DFT results

Compound  Symmetry  System  Functional  Remark  Result
dissociative (e,2e) reaction of gas-phase SiFClI2 leading to neutral SiClI2 and the F⁺ ion  -  -  B2GP-PLYP-D3(BJ)//ωB97X-D3(BJ)  not checked against measurements  thermodynamic threshold energy at 0 K 23.57 eV
reaction Ni(EtCp)2* + H* → Ni(EtCp)* + EtCpH* on Ni/Si-terminated NiSi(111)  -  EtCpH: 1-ethylcyclopentadiene  rev-vdW-DF2  this method missed its lab check; the path may rise further; only an estimate, as no saddle converged  E_TS − E_IS, with the reactants adsorbed separately as the initial state 1.83 eV
P42/nmc-phase Hf0.5Zr0.5O2 whose cation sites are 6.25% Sr and whose O sites are 3.12% vacant, the vacancies compensating the dopant  -  clamped to the polar phase's (001) plane at -2% biaxial strain, in its own lowest orientation, one quasi-random Hf15Zr15Sr2O62 cell  DFT-r2SCAN  the same calculation in r2SCAN+rVV10 missed its lab check; the tetragonal cell is distorted, and is tetragonal only on average  tr(ε^S)/3 (static, relative) 30.2; static ε_zz at fixed strain (z along both the film normal and the fourfold axis) 27.4; smallest principal component of the clamped static dielectric tensor 24.3; intermediate principal value of the clamped static dielectric tensor 29.3; largest principal static dielectric constant at fixed strain 36.9
tetragonal (P42/nmc) HfO2 with In on 18.8% of the cation sites and compensating vacancies on 4.69% of the O sites  -  stress-free, one quasi-random Hf26In6O61 cell  DFT (LDA)  not checked against measurements; the tetragonal cell is distorted, and is tetragonal only on average  shortest pseudocubic lattice parameter 5.039 Å; intermediate axis length of the pseudocubic unit cell 5.057 Å; largest of the three pseudocubic cell lengths 5.061 Å
additional cadmium atom in the amorphous SiO2 matrix  -  charge +1, mean over cells' lowest sites  DFT-r2SCAN  this method missed its lab check; a learned potential made the glass  shortest interatomic distance from Cd 2.53 Å
hydrogenated amorphous silicon carbon nitride (SiCN:H) with 39 at.% H (model composition Si36N22C28H54)  -  reaction Si-N + HF → Si-F + H-N of one molecule with one Si-N bond, lowest found in a search over such bonds  r²SCAN on r²SCAN+rVV10 geometries  barely checked against measurements; the glass is a bond-switching model; probably about 0.2 eV too low, to judge by coupled cluster on molecules; the molecule may have easier ways to react  transition-state energy relative to the gas-phase molecule and pristine glass -0.19 eV
monoclinic hafnium(IV) oxide  -  Pb(Hf), net spin 0 μB at charge 0 and 1 μB at charge -1  DFT-HSE06  one charge is never the lowest (negative U); such values missed their lab check  Franck–Condon relaxation energy in charge state 0 after a vertical transition from charge state -1 1.15 eV; Huang–Rhys S of the final charge state 0 after a vertical transition at the geometry of charge state -1 20; effective phonon energy ħΩ in charge state 0, along the 0/-1 configuration coordinate 52 meV; Franck–Condon relaxation energy in charge state -1 after a vertical transition from charge state 0 1.19 eV; Huang–Rhys S of the final charge state -1 after a vertical transition at the geometry of charge state 0 22; effective phonon energy ħΩ in charge state -1, along the 0/-1 configuration coordinate 48 meV
gas-phase reaction Pt(CO)3(CNMe) → Pt(CO)2(CNMe) + CO  -  CNMe: methyl isocyanide  a collision-limit estimate on r²SCAN-D4//PBE0-D3(BJ)  not checked against measurements  log10 of the upper limit to the high-pressure-limit rate constant (s⁻¹) at 200 °C 10.7; log10 of the upper limit to the high-pressure-limit rate constant (s⁻¹) at 300 °C 12.1; log10 of the upper limit to the high-pressure-limit rate constant (s⁻¹) at 400 °C 13.0
cleavage of the Ga–P bond by HF in water for the Ga(OH)2(H2O)-PH2 cluster model of GaP  -  2 further explicit waters, etchant at 1 mol/L, a path on which the metal first binds the new group  DLPNO-CCSD(T)/CBS//B3LYP-D4 plus ωB97M-V/SMD solvation  this method missed its lab check; the metal has fewer neighbors than in many solids, so may react far more easily than its film; the metal may hold too few waters; ωB97M-V's barriers on metals are below measured ones  overall free-energy barrier ΔG‡ (25 °C, largest climb from the reactants or any earlier minimum) 71.9 kJ mol⁻¹; log₁₀(k_TST/s⁻¹) per bond (25 °C, [etchant] = 1 M) 0.2
amorphous InGaZnO4 with a low mass density of 4.75 g cm⁻³  -  O atom (neighbours Zn at 1.89 Å (which has 4 O), In at 2.07 Å (3 O), In at 2.15 Å (5 O); 2.95 Å from the defect) at an O vacancy holding one H (charge 0; as H on metal; the missing O was bonded to 2 In, 1 Ga and 1 Zn; nearest metals Zn at 2.0 Å, Ga at 2.2 Å, In at 2.6 Å, In at 2.9 Å and Ga at 3.2 Å)  DFT-r2SCAN  a learned potential made the glass; this form is never the stable one in HSE06  s contribution to the local spin moment in the PAW sphere 0.007 electrons; α minus β p-electron population in the atom's PAW sphere 0.076 electrons
CoSi2  Fm-3m  slip by [100] on (001), between atomic planes 1.29 Å apart, under 3% compressive strain along the plane's normal, counting the work against that constant stress  RPBE on r²SCAN geometries  not checked against measurements  unstable SFE with out-of-plane relaxation only 2056 mJ/m²
clean Ru(10-10) surface  -  butanethiol adsorbed, 0.92 nm² cell  transition-state theory on optB88-vdW//r²SCAN+rVV10  not checked against measurements; its electronic state is in doubt; r2SCAN+rVV10's magnetism here may be an artefact  Arrhenius parameter E_a of molecular desorption at 250 °C 1.99 eV; common logarithm of k_des in s⁻¹ for the molecularly adsorbed species leaving intact at 150 °C -5.4; common logarithm of k_des in s⁻¹ for the molecularly adsorbed species leaving intact at 250 °C -0.8; common logarithm of k_des in s⁻¹ for the molecularly adsorbed species leaving intact at 350 °C 2.3; common logarithm of k_des in s⁻¹ for the molecularly adsorbed species leaving intact at 450 °C 4.4
the reaction SiH3N(C(CH3)(NCH3))(CH3)* → SiH2N(C(CH3)(NCH3))(CH3)* + H* on Cu(111)  -  -  optB88-vdW//rev-vdW-DF2  not checked against measurements  energy of reaction with all species adsorbed separately -0.68 eV
beryllium- and tin-codoped wurtzite AlN, with 16.7% and 16.7% of cation sites occupied, respectively  -  stress-free, one quasi-random Al32Be8Sn8N48 cell  DFT (LDA)  the same calculation in r2SCAN+rVV10 missed its lab check  in-plane optical dielectric constant (perpendicular to c) 5.13; ε_zz^∞ (z ∥ c) 5.40
the gas-phase dissociative electron attachment e⁻ + PGMEA → CH3OCH2CH(O)CH3 + CH3CO⁻  -  parent molecule: 1-methoxy-2-propyl acetate  PBE0-D3(BJ)//ωB97X-D3(BJ)  not checked against measurements  thermodynamic threshold energy at 0 K 3.87 eV
gas-phase DI channel e⁻ + CF2Br → 2e⁻ + CF2⁺ + Br  -  -  r²SCAN-D4//ωB97X-D3(BJ)  not checked against measurements  thermodynamic threshold energy at 0 K 12.85 eV
gas-phase dissociation SnH2(iPr) → SnH2 + iPr  -  -  r²SCAN-D4//ωB97X-D3(BJ)  not checked against measurements  bond strength (BDE, 0 K) 1.34 eV
MnO3Cl → MnO3 + Cl (gas phase)  -  -  r²SCAN-D4//ωB97X-D3(BJ)  not checked against measurements; the double hybrid and the other functionals disagree  bond strength (BDE, 0 K) 2.90 eV
Si(100)-(2×1), with one OH and one H on each dimer, and every OH on the same side of the row  -  surface Si atom (bonded to 3 Si, and to F of the adsorbate; 1.5 Å below the adsorbate-free surface's top heavy atom) beside reacted XeF2 (split into Xe (with no bond to the surface) and 2 × F (on Si)), coverage 0.85 per nm²  HSE06 ΔSCF on r²SCAN+rVV10 geometries  its lab check passed, but had no case like this; other products may be lower  Si 2p3/2 core ionization energy (relative to the vacuum level of the surface with no adsorbate, calibrated using one experimental peak) 104.96 eV; silicon 2p3/2 core-electron binding energy shift (ΔCEBE) from the same level in the substrate 1.28 eV
otherwise clean Si(001)-2×1 with one P atom in the nearest top site of the same kind that isn't bonded to the site  -  reaction Cl* + H* → HCl(g) (recombinative desorption) at the two atoms of one dimer (Si-Cl and Si-H), 2.36 nm² cell  r²SCAN+rVV10  not checked against measurements  energy change of reaction, final state = separated products 2.95 eV
reaction Ti(CH3CH(CH3)O)4(NH3)* → Ti(CH3CH(CH3)O)3(NH3)* + CH3CH(CH3)O* on N/Ti-terminated TiN(100)  -  -  harmonic transition-state theory on RPBE//rev-vdW-DF2  -  log₁₀ of the forward rate constant k_f (s⁻¹) at 200 °C 3.3; log₁₀ of the forward rate constant k_f (s⁻¹) at 300 °C 4.9; log₁₀ of the forward rate constant k_f (s⁻¹) at 400 °C 6.1
the gas-phase reaction CoCp(C2Me2)(CO) → CoCp(CO) + butyne  -  C2Me2: 2-butyne, butyne: 2-butyne  PBE0-D3(BJ)  -  Co-C internuclear distance to the outgoing ligand in the undissociated reactant 1.974 Å; total Mayer-Wiberg bond order to the leaving ligand 0.93; atoms-in-molecules (AIM) charge on the leaving ligand in the reactant -0.14 e; vertical bond dissociation energy, electronic energy only 166 kJ mol⁻¹
MeSO3H adsorbed on bare W(110)  -  coverage 0.88 per nm², intact  r²SCAN+rVV10  this method missed its lab check; at best metastable, as a reacted form is lower in r2SCAN+rVV10  binding energy to the surface (negative if bound) -1.20 eV
amorphous SiO2 with a surface OH density of 4.1 nm⁻²  -  band of the bend of OH bonded to Si (mixed with the Si-O stretch of OH bonded to Si; motion of the slab's own bonds; the higher in wavenumber of 2 such; one mode per cell) at the reacting site before the step O-H* + SiCl4 → O-SiCl3* + HCl, 1.5 nm² cell  rev-vdW-DF2  such values missed their lab check in r2SCAN+rVV10; one small patch, and a learned potential made the glass; less sure, as it couples to atoms that were held  harmonic wavenumber 852 cm^-1